DFT results

| Compound | Symmetry | System | Functional | Average volume per atom [Å³ per atom] |
|---|---|---|---|---|
| Ni8As6BiSb | Fmm2 | -3% uniaxial strain along [001] | GGA-PBE | 16 |
| indium gallium aluminum arsenide (InGa3Al2As6) | P3m1, no. 156 | - | PET-OMAD-S (machine-learned potential) | 24 |
| intermetallic PtAgCuAl | Pmmm, no. 47 | +1.6% uniaxial strain along [010] | GGA-PBEsol | 14 |
| Ge2SbBiSe5 | P3m1, no. 156 | - | rev-vdW-DF2 | 26 |
| GaAlB2N4 | Pmm2, no. 25 | - | DFT-LDA | 9 |
| cadmium zinc selenide (Cd3ZnSe4) | Pm, no. 6 | +0.8% uniaxial strain along [100] | PET-OMAD-S (machine-learned potential) | 27 |
| gold copper bromide (AuCuBr2) | R3m, no. 160 | at 1.5 GPa | PET-OMat-S (machine-learned potential) | 25 |
| intermetallic MnHg3 | P4/mmm, no. 123 | - | GGA-PBE | 21 |
| Sr2HfTiO6 | Pmm2 | - | SevenNet-l3i5+D3(BJ) (machine-learned potential) | 13 |
| InBNP | P-6m2 | at 1 GPa | PBEsol+D3(BJ) | 16 |
| GeSi3 | P-4m2, no. 115 | +2% biaxial strain in the (100) plane | GGA-PBEsol | 21 |
| magnesium germanium nitride | R3m, no. 160 | +1% biaxial strain in the (0001) plane | PET-OMAD-S (machine-learned potential) | 12 |
| intermetallic NiPtAg6Cu8 | Pm, no. 6 | -1.2% biaxial strain in the (010) plane | EAM (force field) | 14 |
| SbSe | Fm-3m, no. 225 | - | PET-MAD-S 1.6 (machine-learned potential) | 26 |
| Bi4TeSe3 | R-3m, no. 166 | +2% biaxial strain in the (0001) plane | DFT-LDA | 28 |
| Ga2AlPAs2 | P3m1, no. 156 | - | MACE-MPA-0 (machine-learned potential) | 23 |